zinc-blende GaAs(110) slab, 16.3 Å film / PBE / VBM depth below vacuum 4.90 eV; vs experimental value: ionisation energy 5.5 eV (zinc blende, single crystal, (110) face, cleaved in UHV)